r²SCAN+DMFT at 600 K with a fixed double counting, paramagnetic predicts that ScTi2N (Cmmm) has a gap in the paramagnetic DMFT spectral function of 0.0 eV, a mass enhancement m*/m from DFT+DMFT of 1.13, an electronic specific heat coefficient γ per formula unit from dynamical mean-field theory of 9.4 mJ/(mol K²), a largest equal-time local moment along one axis in DMFT of 1.56 Bohr magnetons and a largest long-lived local moment along one axis in paramagnetic DMFT of 0.12 Bohr magnetons.
DFT (r2SCAN) predicts that Li2Ba2Se3 (Pnma) (no spin) has a volume of 27 Å^3/atom.
r²SCAN+rVV10 predicts that AgCu2AsO4 (C2/c) has an enthalpy of formation of -0.8 eV/atom.
DFT (r2SCAN) gives Au2Ga3Al (P4/mmm) a magnetization M of 0.0 μB per atom.
DFT (r2SCAN) predicts that RhPd2 (P4/nmm) (remark: the magnetic order is undecided) has a highest magnetic moment on any atom of 0.43 Bohr magnetons, a μ0M of 0.22 T, a spin polarization ratio at the Fermi energy (absolute value) of 40 % and a ferromagnetic stabilization energy relative to the lowest competing magnetic order of 0.0 meV per magnetic atom.
r²SCAN+U predicts that rhombohedral LaCuO3 has a magnetization M of 0.0 μB per atom.
DFT (PBEsol) predicts that the (123) Nb8V10Sn5SbH2 surface (Pmmm) has a surface energy γ of 2.0 J m⁻².
DFT (r2SCAN) gives zircon-type yttrium orthovanadate a G-modulus of 53 GPa and a modulus of elasticity of 141 GPa. Experiment gives it a Young's modulus of 133 GPa.
r²SCAN+U predicts that iron(II) oxide (C2/c) has a G-modulus of 62 GPa and a modulus of elasticity of 165 GPa. When FeO (cubic, Fm-3m) is measured, the shear modulus is 46.8 GPa (single crystal, isotropic average from single-crystal constants, nonstoichiometric wüstite, zero-pressure value of linear fit, GHz ultrasonic interferometry).
r²SCAN+rVV10 predicts that Sc2VTe5 (C2/m) (remark: the magnetic order is undecided) has a highest magnetic moment on any atom of 2.02 Bohr magnetons, a μ0M of 0.08 T, a spin polarization ratio at the Fermi energy (absolute value) of 28 % and a ferromagnetic stabilization energy relative to the lowest competing magnetic order of 1 meV per magnetic atom.
r²SCAN+rVV10 predicts that Sb2B3N3TeBr (P321) has a ρ of 4.26 g/cm^3, an E_hull (compound itself excluded from the hull) of 36 meV/atom and an E_coh of 5.21 eV/atom.
r²SCAN+rVV10 gives B2O2S (P1) a volume of 16 Å^3/atom.